Calculations on Mg₂SeSO₈ [Amm2] with PBEsol+U yield a conduction-band effective mass of 0.65 m_e.
Calculations on Sn₅CdMg₂Se₈ [Pm] with HSE06@PBE yield a calculated minimum direct energy gap of 1.187 eV.
With SevenNet-l3i5+D3(BJ) (machine-learned potential), we obtain for ZnO (under biaxial strain of -2.4% in the (0001) plane, other dimensions fixed) a strain energy Es of 14.23 meV/atom and an average in-plane stress (tensile positive) of -8.187 GPa.
Calculations on Sn₄Ag₃Au [C2/m] (at the lattice parameters of AuCu₃Sn₄) with PBE yield a density of electronic states g(E) within roughly 0.2 eV on either side of the Fermi level of 0.312 states/eV per atom.
With TPSS, we obtain for Mo₂Ta₃ [Fmmm] (at the lattice parameters of W₃Mo₂) a density of electronic states g(E) within roughly 0.2 eV on either side of the Fermi level of 0.729 states/eV per atom.
Calculations on Ru₃LaSi₂ [P6/mmm] (uniaxial [0001] strain of +3%, laterally clamped) with PBE yield a density of electronic states g(E) within roughly 0.2 eV on either side of the Fermi level of 0.953 states/eV per atom, a strain energy Es of 11.94 meV/atom and a tension-positive uniaxial stress of 7.441 GPa.
Calculations on ordered In₀.₃₇₅Ga₀.₅Al₀.₁₂₅N [Pm] with PET-OMat-S (machine-learned potential) yield an arithmetic mean of the Voigt and Reuss shear moduli of 82.53 GPa and a polycrystalline Young's modulus (Hill) of 208.5 GPa.
Calculations on ZnSnO₂ [P4mm] (at 4 GPa) with PBE+D3(BJ) yield a calculated bandgap of 0.93 eV.
Calculations on Nb₂CN [R3̄m] (+0.8% [0001] uniaxial strain) with WC yield a density of electronic states g(E) within roughly 0.2 eV on either side of the Fermi level of 0.313 states/eV per atom and an average electron speed at the Fermi level of 7.218 10⁵ m/s.
With r2SCAN, we obtain for IrRuGeSi [P2₁] a density of 11.44 g cm⁻³, an average nearest-neighbour interatomic distance of 2.382 Å, a lattice constant a of 4.807 Å, a b of 4.850 Å, a c-axis length of 4.906 Å and a conventional-cell β of 91.31 deg.
With MACE-MPA-0 (machine-learned potential), we obtain for HfCdCu₂O₄ [C2/m] (+2% (001) biaxial strain) a volume of 15.0 Å3/atom.
With GFN1-xTB (tight binding), we obtain for ordered WS₁.₅Se₀.₅ [Cm] (-1% (100) biaxial strain) a calculated minimum direct energy gap of 1.891 eV.